Computed values

Within r2SCAN meta-GGA, a Ga atom (bonded to 4 O; to 5 O without the defect; 2.47 Å from the defect) at an O vacancy (charge +2; the missing O was bonded to 4 Ga; nearest metals Ga at 2.1 Å, Ga at 2.2 Å, Ga at 2.3 Å, Ga at 2.5 Å and Ga at 3.4 Å) in Ga2O3 in the amorphous phase (remark: not checked against measurements; a learned potential made the glass; without the cell's charged background, about 0.2 eV higher per unit of positive charge; with the core hole its sign may differ) is found to have an initial-state Ga 1s core-level binding energy shift relative to the Ga average in the defect-free film of 0.10 eV and an initial-state gallium 1s core-electron binding energy minus that of the same atom without the defect of 0.46 eV.
Within r2SCAN meta-GGA, a Ga atom (with a share of the trapped electrons; neighbours O at 1.88 and 1.92 Å; H at 1.65 Å; nearest metal Ga at 2.52 Å; 1.15 Å from the defect) at an O vacancy holding one H (charge -1; as H on metal; the missing O was bonded to 2 Ga and 1 Zn; nearest metals Ga at 1.2 Å, Ga at 1.7 Å, Zn at 2.7 Å, Ga at 3.5 Å and Zn at 3.6 Å) in amorphous gallium zinc oxide with an atomic Ga:Zn ratio of 1:1 (remark: not checked against measurements; a learned potential made the glass; metals trap two of the electrons; without the cell's charged background, about 0.2 eV higher per unit of positive charge; with the core hole its sign may differ) is found to have an initial-state Ga 1s core-level binding energy shift relative to the Ga average in the defect-free film of 0.28 eV and an initial-state gallium 1s core-electron binding energy minus that of the same atom without the defect of 0.03 eV.
A Ga atom (bonded to 4 O; 3.17 Å from the defect) at an O vacancy with one H 3.1 Å away (charge -1; as H on metal; the missing O was bonded to 2 Ga and 1 Zn; the metals nearest to the vacant site are In at 1.8 Å, Zn at 2.1 Å, Ga at 2.7 Å, In at 3.0 Å and Ga at 3.1 Å) in amorphous In-Ga-Zn oxide (In:Ga:Zn = 1:1:2) was studied in r2SCAN meta-GGA (remark: not checked against measurements; a learned potential made the glass; it may ionize in a larger cell; metals trap two of the electrons, and in HSE06 such forms are almost never as stable as charge +1; without the cell's charged background, about 0.2 eV higher per unit of positive charge; with the core hole its sign may differ), where its initial-state Ga 1s core-level binding energy shift relative to the Ga average in the defect-free film equals -0.21 eV and its initial-state gallium 1s core-electron binding energy minus that of the same atom without the defect equals 0.28 eV.
Within r2SCAN meta-GGA, a Ga atom (neighbours O at 1.82, 1.84, 1.85 and 1.87 Å; nearest metal In at 3.11 Å; 2.11 Å from the defect) at an O vacancy (charge +2; the missing O was bonded to 4 Ga; nearest metals Ga at 2.1 Å, Ga at 2.3 Å, Ga at 2.4 Å, Ga at 2.7 Å and Ga at 3.1 Å) in amorphous In-Ga oxide (In:Ga = 1:5) (remark: not checked against measurements; a learned potential made the glass; includes a lasting rearrangement of the glass; without the cell's charged background, about 0.2 eV higher per unit of positive charge; with the core hole its sign may differ) is found to have an initial-state Ga 1s core-level binding energy shift relative to the Ga average in the defect-free film of 0.56 eV and an initial-state gallium 1s core-electron binding energy minus that of the same atom without the defect of 0.65 eV.
Within r2SCAN meta-GGA, a Ga atom (bonded to 5 O; 2.50 Å from the defect) at two interstitial H from a split H2 (charge 0; as one H on metal and a hydroxyl; the metals nearest to either H are In at 1.7 Å, Ga at 2.5 Å, In at 2.7 Å, In at 2.8 Å and In at 3.0 Å) in amorphous indium gallium oxide with an atomic In:Ga ratio of 2:1 (remark: not checked against measurements; a learned potential made the glass; with the core hole its sign may differ) is found to have an initial-state Ga 1s core-level binding energy shift relative to the Ga average in the defect-free film of -0.15 eV and an initial-state gallium 1s core-electron binding energy minus that of the same atom without the defect of 0.27 eV.
Within r2SCAN meta-GGA, a Ga atom (bonded to 4 O; 3.24 Å from the defect) at interstitial H (charge -1; as H on metal; nearest metals Ga at 1.5 Å, Ga at 2.7 Å, Ga at 2.8 Å, Ga at 3.2 Å and Zn at 3.4 Å) in amorphous gallium zinc oxide with an atomic Ga:Zn ratio of 5:1 (remark: not checked against measurements; a learned potential made the glass; usually not the lowest form at this charge; without the cell's charged background, about 0.2 eV higher per unit of positive charge; with the core hole its sign may differ) is found to have an initial-state Ga 1s core-level binding energy shift relative to the Ga average in the defect-free film of -0.09 eV and an initial-state gallium 1s core-electron binding energy minus that of the same atom without the defect of 0.09 eV.
A Ga atom (neighbours O at 1.85, 1.89, 1.97 and 2.18 Å; H at 1.67 Å; nearest metal In at 3.05 Å; 1.67 Å from the defect) at an O vacancy holding one H (charge +1; as H on metal; the missing O was bonded to 1 In, 1 Ga and 1 Zn; nearest metals Ga at 1.7 Å, In at 2.0 Å, Zn at 3.2 Å, Ga at 3.2 Å and In at 3.7 Å) in amorphous In-Ga-Zn oxide (In:Ga:Zn = 3:2:1) was studied in r2SCAN meta-GGA (remark: not checked against measurements; a learned potential made the glass; includes a lasting rearrangement of the glass; without the cell's charged background, about 0.2 eV higher per unit of positive charge; with the core hole its sign may differ), where its initial-state Ga 1s core-level binding energy shift relative to the Ga average in the defect-free film equals 0.49 eV and its initial-state gallium 1s core-electron binding energy minus that of the same atom without the defect equals 0.66 eV.
A Ga atom (with a share of the trapped electrons; neighbours O at 1.88, 1.90, 2.05 and 2.14 Å; nearest metal Ga at 2.44 Å; 3.93 Å from the defect) at an O vacancy holding one H (charge -1; as H on metal; the missing O was bonded to 1 In, 2 Ga and 1 Zn; nearest metals Ga at 1.7 Å, Zn at 2.1 Å, In at 2.3 Å, Ga at 2.6 Å and Ga at 3.4 Å) in amorphous InGaZnO_x (In/Ga/Zn molar ratio 1/4/1) was studied in r2SCAN meta-GGA (remark: not checked against measurements; a learned potential made the glass; metals trap two of the electrons, and in HSE06 such forms are almost never as stable as charge +1; includes a lasting rearrangement of the glass; without the cell's charged background, about 0.2 eV higher per unit of positive charge; with the core hole its sign may differ), where its initial-state Ga 1s core-level binding energy shift relative to the Ga average in the defect-free film equals -0.01 eV and its initial-state gallium 1s core-electron binding energy minus that of the same atom without the defect equals -0.14 eV.